Simulation summary

compound & space group & method & volume [Å³/atom] \\
\hline
O3-sodium cobalt oxide & #166 & WC & 9.4 \\